non-crystalline InGaZnO4 formed by cooling at 3 kelvin per picosecond, Zn atom (bonded to 5 O at 1.89 to 2.33 Å), defect-free, quenched sample 1
functional: LAK on r2SCAN geometries
remark: such values missed their lab check; a learned potential made the glass; the sign means little, as η is near 1
QCC C_Q for Zn-67: -28.1 MHz

amorphous SiO2 with 4.1 OH per nm², reaction [C4H10O2Si]H* + MoCl5 → [C4H10O2Si]MoCl4* + HCl at a full inhibitor layer of butyltrihydroxysilane (bound by Si(nBu)(OH)3 + H* → SiC4H11O2* + H2O; 2.8 per nm²), 1.45 nm² cell, gas at 10 Pa
functional: transition-state theory on r2SCAN+rVV10
remark: not checked against measurements; an unconfirmed saddle; one patch of a glass that a learned potential made; the slab has a lower form; with estimated vibrations
kB T² d ln k/dT for the reaction from the adsorbed state at 400 °C: 0.98 eV
log10(A / s⁻¹) for the reaction from the adsorbed state at 400 °C: 13.2
base-10 logarithm of the unimolecular rate constant from the adsorbed state in s⁻¹ at 400 °C: 5.9
lg(k_rev/s⁻¹), T = 400 °C: 8.4
log10 of the reaction probability at 400 °C: -3.5